Calculated properties

bare MgO(100) modified by 2:1 Cl-for-O replacement (0.7/nm²), recoil ejection of Mg from the surface, kick along the outward normal to the Mg atom, which has 4 Mg-O and 1 Mg-Cl bonds to the surface and lies 2.45 Å below the highest atom, 1.41 nm² cell at 0 K by r²SCAN (remark: on a coarse k-mesh that may miss the band edges) => calculated slab band gap before the recoil 3.77 eV
chlorinated monoclinic HfO2(-111) (2.3 terminal Cl nm⁻², 6.9 bridging Cl nm⁻²), recoil ejection of O from the surface, kick along the outward normal to the O atom, which has 3 O-Hf bonds to the surface and lies 2.20 Å below the highest atom, 1.31 nm² cell at 0 K by r²SCAN (remark: on a coarse k-mesh that may miss the band edges) => calculated slab band gap before the recoil 3.66 eV